First-principles data

Formula  Space group  Case  Functional  Remark  Substitution energy [eV]
Cu₆Zn  R3̄, No. 148  point defect Hg_Zn, 1 out of 4  r²SCAN+SOC  doubtful: it includes the strain energy of another functional's geometry  0.82
Ba₂CuO₃  Immm, No. 71  point defect N_O (next to 2 Cu), 1 out of 15  DFT (r2SCAN)  -  4.27
Ti₂GaC MAX phase  -  point defect Sc_Ti, 1 out of 16  MS-PBEl  doubtful: it includes the strain energy of another functional's geometry  0.59
ordered MoS₀.₅Se₀.₇₅Te₀.₇₅  P1, No. 1  point defect Bi_Te (site 2 of 3), 1 out of 6  r²SCAN+D3(BJ)  -  1.37
ScCoZn  P31m, No. 157  point defect Ir_Co (next to 6 Sc and 3 Zn), 1 out of 9  hybrid DFT (HSE06)  -  -2.13
LaScNi₄  F4̄3m, No. 216  point defect Hf_Sc, 1 out of 4  DFT-PBEsol  -  0.53
Ti₂GeN  R3̄m, No. 166  point defect Si_Ge, 1 out of 7  MACE-MPA-0 (machine-learned potential)  -  0.07
SrCa₂Zn₂  C2/m, No. 12  point defect Ba_Sr, 1 out of 5  DFT (r2SCAN)  -  0.07
Zr₂ZnN  R3̄m, No. 166  point defect Ti_Zr, 1 out of 14  PET-MAD-S 1.6 (machine-learned potential)  -  -0.13
monoclinic Sr₂SiO₄  -  point defect Ba_Sr (8-fold site), 1 out of 8  SevenNet-l3i5 (machine-learned potential)  -  0.48
FeSi-type RuSi  P213  Ca substituting for Ru, 1 in 16  hybrid DFT (HSE06)  doubtful: it includes the strain energy of another functional's geometry  3.60
Ba2SrTeO6  R-3  Na substituting for Ba, 1 in 8  WC  doubtful: it includes the strain energy of another functional's geometry  4.79
Y₈GeP₃Te₄  R3̄m, No. 166  point defect Br_Te (site 1 of 2), 1 out of 8  hybrid DFT (HSE06)  -  0.58
NbSn4S8Se2  P-3m1  Pb substituting for Sn (next to 3 S and 3 Se), 1 in 16  rVV10  -  1.15
Sc₆Si₂C  Fm3̄m, No. 225  point defect W_Sc, 1 out of 24  r²SCAN+SOC  doubtful: it includes the strain energy of another functional's geometry  1.66
ZnTe  -  point defect Sn_Zn, 1 out of 16  GAM  doubtful  1.05